[r²SCAN] HfZr2Cu in P4/mmm, no. 123, under biaxial strain of +0.8% in the (001) plane: average volume per atom = 20.1 Å³/atom
[r²SCAN] BeHg4Se5 in I-4, no. 82: average volume per atom = 26.4 Å³/atom